DFT results

Within mBEEF, Ta3Mo5 in Im-3m is found to have a cell volume per atom of 16.0 Å3/atom.
hexagonal TiZr₂ in No. 191 was studied in r²SCAN+SOC, where its DOS within ~0.2 eV of EF equals 1.012 states/eV per atom.
Within PET-OMat-S (machine-learned potential), monoclinic Ge₄Mn₃Ti₅ in No. 12 is found to have a θD from elastic constants of 438.8 K.
In2Al2NP3 in Pmm2 (-1.5% uniaxial strain along [010]) was studied in HSE06, where its cell volume per atom equals 19.7 Å3/atom.